Simulation summary

Ti3PdC (#140) was studied in r2SCAN, where its crystallographic density Dx equals 6.13 g/cm3.
BaAgCuS2 (#67) was studied in r2SCAN, where its formation energy from the elements equals -1.07 eV atom⁻¹.
Within r2SCAN, LaMgAgZn (F-43m) is found to have a color coordinate L* of 80, an a* coordinate in CIELAB color space of 8, a CIELAB b* of 5 and a C* (CIELAB color) of 10.
Within r2SCAN, Ti12CuIn3 (#123) is found to have a Bader partial charge averaged over Ti sites of 0.57 e, a Bader partial charge averaged over Cu sites of -1.83 e and a Bader partial charge averaged over In sites of -1.68 e.
YScGa4 (#216) was studied in r2SCAN, where its color coordinate L* equals 81, its a* coordinate in CIELAB color space equals -2, its CIELAB b* equals -2 and its C* (CIELAB color) equals 3.
Within r2SCAN, brookite (titanium(IV) oxide) is found to have a bulk elastic modulus of 216 GPa. When TiO2 (rutile, P42/mnm) is measured, the bulk modulus is 211.5 GPa (adiabatic).
Within r2SCAN, Cs2Be3S4 (#72) is found to have a hole mass along the a-axis of 1.2 mₑ, a mh* (∥ b) of 1.6 mₑ and a hole effective mass along c of 9.1 mₑ.
Within r2SCAN, ScFeNiAl (#216) is found to have a ratio of absorption cross-section to particle volume for a small sphere suspended in water at wavelengths of 400 to 700 nm of 18 μm²/μm³ and a ratio of absorption cross-section to particle volume for a small sphere suspended in water at wavelengths of 700 to 1350 nm of 5.5 μm²/μm³.
AuN2Te (#2) was studied in r2SCAN shifted to the HSE06 gap + SOC, where its calculated onset–gap separation (E_onset − E_gap) equals 0.70 eV, its photon energy at which the direct absorption coefficient reaches 10 μm⁻¹ equals 1.84 eV and its ideal solar cell efficiency for a 0.5 μm thick absorber with direct absorption only equals 14.1 %.
C12H12CdI2N6 (P-1) was studied in r2SCAN, where its Eg (r2SCAN, no SOC) equals 1.63 eV.
PrCuSb2 (#129) was studied in r2SCAN, where its ħω_p equals 4.85 eV, its root-mean-square Fermi velocity equals 8.38 ×10⁵ m/s, its ρλ equals 20.8 ×10⁻¹⁶ Ω m², its minimum plasma energy ħω_p equals 1.75 eV, its plasma frequency along the direction where it is highest equals 5.81 eV and its ρλ product along the best axis equals 15.0 ×10⁻¹⁶ Ω m².
Y2AgAu (#123) was studied in r2SCAN, where its Bader partial charge averaged over Y sites equals 1.67 e, its Bader partial charge averaged over Ag sites equals -1.50 e and its Bader partial charge averaged over Au sites equals -1.84 e.